Calculated properties

[r2SCAN+rVV10] bare α-Al2O3(0001), band of the umbrella of CH3 bonded to Si (3 modes per cell) at the reacting site after the step SiMe3(NMe2) → SiMe3* + NMe2*, 1.4 nm² cell (remark: not checked against measurements; the product may have lower forms): IR intensity per cell with the field normal to the surface = 19 km/mol
[rev-vdW-DF2] β-Si3N4(0001) with 6.0 NH2/nm² and 6.0 NH/nm², band of the symmetric N-H stretch of weakly hydrogen-bonded NH2 bonded to Si (3 modes per cell) at the reacting site before the step N-H* + Si(nPr)Cl3 → N-Si(nPr)Cl2* + HCl, cell area 1.5 nm² (remark: not checked against measurements): IR intensity per cell with the field normal to the surface = 0.1 km/mol
[DFT-PBEsol] Si(001)-(2×1) surface terminated with hydrogen except at the reaction site, band of the scissor of BH2 bonded to Ge and Si (one mode per cell) at the reacting site after the step B2H6(g) → BH3* + BH3(g) (at the two atoms of one dimer (bare Si and bare Ge)), cell area 2.4 nm² (remark: not checked against measurements; the product may have lower forms; rough, from few k-points): infrared intensity per cell, sum of the two in-plane polarizations = 0.2 km/mol
[rev-vdW-DF2] hydroxylated (-111) surface of monoclinic HfO2 with 2.3 terminal OH/nm² and 2.3 bridging OH/nm², band of the O-H stretch of OH bonded to Hf (one mode per cell) at the reacting site before the step O-H* + ZnEt2 → O-ZnEt* + C2H6, cell area 1.3 nm² (remark: not checked against measurements): IR intensity per cell with the field normal to the surface = 12 km/mol
[r2SCAN+rVV10] amorphous SiO2 surface carrying 4.1 × 10¹⁴ OH/cm², band of the bend of SiH bonded to Cl and two O (2 modes per cell) at the reacting site after the step O-SiHCl2* + H2O → O-SiHCl(OH)* + HCl (earlier: SiHCl3 binds at O-H and loses Cl as HCl), cell area 1.5 nm² (remark: not checked against measurements; one small patch, and a learned potential made the glass; the product may have lower forms): IR intensity per cell with the field normal to the surface = 33 km/mol
[r2SCAN+rVV10] Ge(100)-(2×1), with one H on each dimer atom, band of the skeletal bend at Ge bonded to three Ge and N (mixed with the torsion of CH3 bonded to N; motion of the slab's own bonds; one mode per cell) at the reacting site after the step Ge-H* + SiMe3(NMe2) → Ge-NMe2* + SiHMe3, 1.3 nm² cell (remark: not checked against measurements; this method's intensities are noisy on Si and Ge, and weak ones by twofold or more; the product may have lower forms): IR intensity per cell with the field normal to the surface = 0.0 km/mol